Compound & Space group & Method & Remark & Result \\
\hline
o-O5P2 & - & r2SCAN with HSE06 band edges & only lower bounds & Fermi-level limit for hole doping measured upward from the top of the valence band 1.19 eV \\
P2Sr2Zn & Ibam & r2SCAN+rVV10 with HSE06 band edges & - & Fermi-level limit for hole doping measured upward from the top of the valence band -0.08 eV; n-type Fermi-level limit below the conduction band edge 0.25 eV \\